Calculated properties

gas-phase reaction HN(CH3)2 + Si(OCH3)(OSiH3)3 → CH3OH + Si(OSiH3)3(N(CH3)2), second reactant: a molecular model of a methoxy group; surface modeled: silica by PBE0-D3(BJ)//ωB97X-D3(BJ) (remark: not checked against measurements) -> transition-state enthalpy at 298 K (relative to the separated reactants, singlet path, step 2 of 2) 56.4 kJ/mol